Simulation summary

## Sn2BeMgAs4 (110) (space group No. 82), top layer As, then MgSn, from the bulk band edges
DFT-HSE06 results
electron affinity: 3.87 eV

## Na2VO8P2 (100) (space group No. 14), top layer O (out of NaO), then Na (out of NaO) and OP, from the bulk band edges
DFT-HSE06 results
ionization potential: 7.53 eV

## clinopyroxene MgGeO3 (space group C2/c), Cl on O's site, site 8f at 0.12 0.26 0.12, in the growth that favours it most
r2SCAN with HSE06 band edges results
formation energy with Fermi level at valence band top (charge +1): -0.86 eV
formation energy with Fermi level at valence band top (charge -1): 7.13 eV

## wurtzstannite HgCu2GeS4, substitutional aluminum impurity at the germanium site
r2SCAN with HSE06 band edges results
transition level above valence band (0/-1): 0.05 eV
transition level below conduction band (0/-1): 1.13 eV

## Ag2CaSiSe4 (space group No. 23)
r2SCAN+rVV10 with HSE06 band edges results
p type limit above valence band: -0.95 eV
n type limit below conduction band: 1.24 eV

## Mg3CuO4 (100) (space group No. 221), top layer Mg2O2, then CuMgO2 and, on the other side, top layer CuMgO2, then Mg2O2
DFT-r2SCAN results
mean surface energy: 0.98 J/m²
mean tensile surface stress averaged over directions: 4.2 N/m

## CoMn3 (101) (space group No. 139), top layer a half-occupied layer of Mn, then Mn, Mn and Co
DFT-r2SCAN results
work function: 4.00 eV

## ordered Hg0.75Cd0.25S (110) (space group No. 121), top layer Hg2S2, then HgCdS2 and, on the other side, top layer HgCdS2, then Hg2S2
r2SCAN+rVV10 results
mean surface energy: 0.42 J/m²
mean tensile surface stress averaged over directions: 0.2 N/m

## Cd8Te7Se (space group F-43m), (100) surface, ending in half a plane of Cd over Te3Se, from the bulk band edges
DFT-HSE06 results
electron affinity: 4.16 eV

## CdCuAgSiTe4 (space group No. 82), hydrogen in an interstitial position
DFT-HSE06 results
transition level above valence band (+1/-1): 0.52 eV
transition level below conduction band (+1/-1): 0.64 eV

## SrHfO3 (space group Pnma), Sr vacancy, in the growth that favours it most
r2SCAN with HSE06 band edges results
formation energy with Fermi level at valence band top (charge +2): 3.09 eV
formation energy with Fermi level at valence band top (charge +1): 3.63 eV
formation energy with Fermi level at valence band top (charge -1): 4.73 eV
formation energy with Fermi level at valence band top (charge -2): 5.82 eV

## In4Sc2O9 (space group No. 165), substitutional magnesium impurity at the indium site, Wyckoff position 4d (1/3, 2/3, 0.31)
r2SCAN with HSE06 band edges results
zero phonon line (electron capture at charge 0): 3.11 eV
relaxation energy (electron capture at charge 0): 1.11 eV
mean phonon energy (electron capture at charge 0): 52 meV
lower bound on the Huang Rhys factor (electron capture at charge 0): 21.3
classical barrier to nonradiative capture (electron capture at charge 0): 0.90 eV
emission peak if radiative (electron capture at charge 0): 2.00 eV

## InSe3 (011) (space group No. 1), top layer 0.5 Se (out of 2 Se), then Se and, on the other side, top layer 1.5 Se (out of 2 Se), then Se
r2SCAN+rVV10 results
mean surface energy: 0.18 J/m²
mean tensile surface stress averaged over directions: 0.1 N/m

## hexagonal magnesium boron nitride, substitutional carbon impurity at the nitrogen site, 4e (0, 0, 0.08)
r2SCAN with HSE06 band edges results
remark: further charges may be stable
transition level above valence band (0/-1): 0.89 eV
transition level below conduction band (0/-1): 1.65 eV

## Fe2ZrSi2 (101) (space group No. 139), top layer Si, then Fe
DFT-r2SCAN results
tensile surface stress averaged over directions: 0.6 N/m

## FeB-type titanium monosilicide (space group No. 62), dilute-limit Sc incorporation
DFT-r2SCAN results
remark: it replaces Ti
heat of solution at saturation: 0.39 eV
change of volume: 5.8 Å³ per solute atom

## white tin (tin), dilute-limit Zr incorporation
DFT-r2SCAN results
remark: it replaces Sn
heat of solution from its element: 0.25 eV
change of volume: -2.3 Å³ per solute atom

## zinc blende indium phosphide (space group No. 216), oxygen-vacancy pair (O(P)–V(In))
DFT-HSE06 results
remark: O_P–v_In can rearrange into a lower defect; v_In can rearrange into a lower defect
binding energy (positive if they attract) (Fermi level at mid-gap): 1.78 eV
binding energy (positive if they attract) (Fermi level at the conduction band's bottom): 1.84 eV

## Ba3In2P4 (space group C2/c), (110) surface, ending in InP over Ba
r2SCAN+rVV10 results
tensile surface stress averaged over directions: 0.8 N/m

## SmPd2Ge2 (space group I4/mmm), (001) surface, ending in Sm over Ge
DFT-r2SCAN results
work function: 2.67 eV

## half-Heusler NiTiSb, neutral vacancy on the nickel sublattice, at the Ni-rich extreme
DFT-r2SCAN results
unrelaxed formation energy: 1.02 eV
change of net moment: 0.4 μB

## Ir3Ta2MgSb3 (space group No. 9), hydrogen in an interstitial position
r2SCAN with HSE06 band edges results
transition level above valence band (+1/-1): 1.09 eV
transition level below conduction band (+1/-1): 0.43 eV

## CuDy3GeSe7 (space group No. 173), substitutional antimony impurity at the germanium site
r2SCAN with HSE06 band edges results
zero phonon line (hole capture at charge 0): 1.14 eV
relaxation energy (hole capture at charge 0): 0.30 eV
mean phonon energy (hole capture at charge 0): 18 meV
lower bound on the Huang Rhys factor (hole capture at charge 0): 16.7
classical barrier to nonradiative capture (hole capture at charge 0): 0.59 eV
emission peak if radiative (hole capture at charge 0): 0.84 eV

## MgBa3Sb2O9 (space group No. 194), antimony on the magnesium site, in the growth regime where the defect forms most readily
r2SCAN with HSE06 band edges results
remark: further charges may be stable
formation energy with Fermi level at valence band top (charge +3): -6.99 eV
formation energy with Fermi level at valence band top (charge +2): -4.18 eV
formation energy with Fermi level at valence band top (charge +1): -1.64 eV

## CrBaP2O7 (space group No. 2)
r2SCAN+U results
net magnetic moment: 0.00 μB per atom

## ordered Ga0.75Al0.25P (space group No. 121), aluminum diffusion via vacancies, ion charge: 3, path: the easiest
HSE06 on a learned potential's paths results
migration barrier by its own sites alone: 3.49 eV

## 2-manganese tetraphosphide (010), top layer P, then P and Mn
DFT-r2SCAN results
work function: 5.35 eV

## Cr4CoNiS8 (310) (space group No. 216), top layer a half-occupied layer of S, then Cr (out of NiCoCr2), a half-occupied layer of S, a half-occupied layer of Cr2S4, a half-occupied layer of S, NiCoCr (out of NiCoCr2), a half-occupied layer of S and Cr2S4
DFT-r2SCAN results
surface energy: 0.98 J/m²

## MgB9N (space group No. 166), substitutional carbon impurity at the nitrogen site, in the growth regime where the defect forms most readily
r2SCAN with HSE06 band edges results
formation energy with Fermi level at valence band top (charge +1): -0.07 eV
formation energy with Fermi level at valence band top (charge 0): 0.25 eV
formation energy with Fermi level at valence band top (charge -1): 1.89 eV

## MoBiO4 (space group No. 63)
r2SCAN+U results
sizes of spin moments (with spin-orbit coupling, Mo): 0.64 μB
net spin moment (with spin-orbit coupling): 0.99 μB per formula unit

## Mg4ZnO5 (space group C2/m), (101) surface, ending in Mg4ZnO5 over Mg4ZnO5
DFT-r2SCAN results
surface energy: 1.04 J/m²

## BiAg2SbSe4 (space group No. 74), hydrogen in an interstitial position, in the growth regime where the defect forms most readily
r2SCAN with HSE06 band edges results
formation energy with Fermi level in mid gap: 1.66 eV